DFT results

Within DFT (r2SCAN), Nb₂TaMo₃ (P2/m) is found to have a mean bond length between the Nb site and its 14 nearest neighbours of 2.973 Å.